DFT results

When a chalcopyrite InLiTe$_2$(110) slab in I$\bar{4}$2d (9.2 Å thick) is calculated with DFT-HSE06, the EA is 3.71 eV.
When a BiCdS$_2$Cl(001) slab in Pnma (18.8 Å thick) is calculated with DFT (LDA), the EA is 4.38 eV.
When a free-standing 2D crystal of GeScSbSe$_4$ in R3m (layer count 1) is calculated with PBE+D3(BJ) (remark: doubtful), the EA is 4.83 eV.
When a SiO$_2$(010) slab in Pna2$_1$ (7.1 Å thick) is calculated with DFT-PBE, the EA is 3.78 eV. Measurements on SiO2 (phase not stated) find an electron affinity of 0.9 eV.